First-principles data

r²SCAN gives Ir9MgZr2 (space group P4/mmm, tetragonal) a size of the Zr NMR quadrupolar coupling CQ of 2.20 MHz and a highest Zr NQR frequency of 0.660 MHz.
r²SCAN+U gives Ba2Cu3LuO6 (space group P4/mmm, tetragonal) a size of the Lu NMR quadrupolar coupling CQ of 166 MHz and a highest Lu NQR frequency of 35.5 MHz.
r²SCAN predicts that CrV2S4 (space group C2/m) has a size of the V NMR quadrupolar coupling CQ of 4.25 MHz and a highest V NQR frequency of 0.874 MHz.
r²SCAN predicts that Ni2PtTa (space group Cmcm, orthorhombic) has a size of the Ni NMR quadrupolar coupling CQ of 14.7 MHz and a highest Ni NQR frequency of 8.01 MHz.
r²SCAN predicts that ZrZnGe (space group I4/mmm) has a size of the Zn NMR quadrupolar coupling CQ of 7.83 MHz, a highest Zn NQR frequency of 2.34 MHz, a principal EFG component Vzz at the Ge site of 4.20 ×10²¹ V/m², an EFG asymmetry (Ge) of 0.00, a size of the Ge NMR quadrupolar coupling CQ of 19.9 MHz and a highest Ge NQR frequency of 3.32 MHz.
r²SCAN gives Al11LaRu (space group C2/m, monoclinic) a size of the Ru NMR quadrupolar coupling CQ of 9.89 MHz and a highest Ru NQR frequency of 2.75 MHz.
r²SCAN+rVV10 gives KPS4Sr (space group Pnma, orthorhombic) a size of the Sr NMR quadrupolar coupling CQ of 25.6 MHz, a highest Sr NQR frequency of 4.15 MHz, a principal EFG component Vzz at the P site of 0.94 ×10²¹ V/m² and an EFG asymmetry (P) of 0.43.
r²SCAN gives AgMgSr2 (space group P4/mmm, tetragonal) a size of the Mg NMR quadrupolar coupling CQ of 0.597 MHz, a highest Mg NQR frequency of 0.179 MHz, a principal EFG component Vzz at the Ag site of -2.94 ×10²¹ V/m² and an EFG asymmetry (Ag) of 0.00.
r²SCAN predicts that Gd2MgO2Se2 (space group P42/nmc) has a size of the Mg NMR quadrupolar coupling CQ of 3.14 MHz, a highest Mg NQR frequency of 0.941 MHz, a principal EFG component Vzz at the O site of 0.89 ×10²¹ V/m², an EFG asymmetry (O) of 0.11, a size of the O NMR quadrupolar coupling CQ of 0.551 MHz and a highest O NQR frequency of 0.165 MHz.
r²SCAN predicts that Au5MgZn2 (space group Fmm2, orthorhombic) has a size of the Zn NMR quadrupolar coupling CQ of 2.75 MHz and a highest Zn NQR frequency of 0.821 MHz.
r²SCAN+rVV10 predicts that BaBiTe2F (space group P4/nmm) has a size of the Bi NMR quadrupolar coupling CQ of 341 MHz, a highest Bi NQR frequency of 56.8 MHz, a principal EFG component Vzz at the F site of 0.051 ×10²¹ V/m² and an EFG asymmetry (F) of 0.00.
r²SCAN gives F8Sr2Th (space group I4/mmm, tetragonal) a size of the Th NMR quadrupolar coupling CQ of 1358 MHz, a highest Th NQR frequency of 407 MHz, a principal EFG component Vzz at the F site of 2.25 ×10²¹ V/m² and an EFG asymmetry (F) of 0.99.
r²SCAN+rVV10 gives Rb(NH3)2Cl (space group Ibam) a size of the N NMR quadrupolar coupling CQ of 3.69 MHz, a highest N NQR frequency of 2.78 MHz, a principal EFG component Vzz at the Cl site of -1.59 ×10²¹ V/m², an EFG asymmetry (Cl) of 0.19, a size of the Cl NMR quadrupolar coupling CQ of 3.14 MHz and a highest Cl NQR frequency of 1.58 MHz.
r²SCAN predicts that Al3Hf3NiSi2 (space group P-62m, hexagonal) has a size of the Ni NMR quadrupolar coupling CQ of 13.2 MHz, a highest Ni NQR frequency of 6.58 MHz, a principal EFG component Vzz at the Al site of -1.31 ×10²¹ V/m², an EFG asymmetry (Al) of 0.51, a size of the Al NMR quadrupolar coupling CQ of 4.66 MHz and a highest Al NQR frequency of 1.34 MHz.
r²SCAN gives CuPd4Sn3Sr2 (space group P-4m2, tetragonal) a size of the Cu NMR quadrupolar coupling CQ of 9.04 MHz and a highest Cu NQR frequency of 4.52 MHz.
r²SCAN gives Au7Ca2Ga (space group P-4m2, tetragonal) a size of the Ga NMR quadrupolar coupling CQ of 6.73 MHz and a highest Ga NQR frequency of 3.37 MHz.